Task: estimate the r2SCAN+rVV10 result for C9H18N4O6 (space group P1).
Answer: first-neighbor distance r(H–N) 1.01 Å, first-neighbor distance r(H–O) 1.07 Å, first-neighbor distance r(C–H) 1.09 Å, first-neighbor distance r(C–O) 1.23 Å and first-neighbor distance r(C–N) 1.33 Å

Q: What does r2SCAN+U give for Pb3Mn5V2O16 (space group P-3m1)?
A: The first-neighbor distance r(V–O) is 1.66 Å, the first-neighbor distance r(Mn–O) is 1.91 Å and the first-neighbor distance r(Pb–O) is 2.50 Å.

Task: estimate the r2SCAN+U+rVV10 result for K2CuMnCl5 (space group Cmc21).
Answer: first-neighbor distance r(Cu–Cl) 2.22 Å, first-neighbor distance r(Mn–Cl) 2.47 Å and first-neighbor distance r(K–Cl) 3.02 Å

Task: estimate the r2SCAN result for LaAm4N5 (space group I4/m).
Answer: first-neighbor distance r(Am–N) 2.39 Å and first-neighbor distance r(La–N) 2.54 Å